When CaSr$_{4}$O$_{5}$ (0 0 1) (I4/m) (7.6-Å-thick slab) is calculated with r2SCAN+D3(BJ), the ionization potential is 3.79 eV.

When the (010) surface of CsRbTlSb (Imm2) (9.3 Å film) is calculated with HSE06, the ionization potential is 2.18 eV.

When an atomically thin sheet of Mo$_{3}$W$_{2}$S$_{4}$Se$_{6}$ (Cm) (1 monolayer) is calculated with HSE12s, the ionization potential is 5.84 eV.

We ran LDA on a (100)-cut slab of Rb$_{2}$PBr$_{5}$ (~12 Å thick, indexed on the ordered crystal's axes, outermost Br replaced by Cl) and found that its ionization potential is 5.55 eV.